Computed values

* Na4IrO4 in I4/m, tetragonal, pressure: 10 GPa: PBEsol volumetric strain -12.03 %